DFT results

Task: estimate the r²SCAN+rVV10 result for an anatase TiO2 supercell of 16 formula units with 1 P substituting for Ti and 1 N for O (most favorable arrangement found, P1 symmetry, no external stress) (remark: not checked against measurements).
Answer: effective coordination number of P 4, largest displacement of P from its ideal site 0.48 Å, largest displacement of O from its ideal site 0.62 Å and largest displacement of N from its ideal site 0.40 Å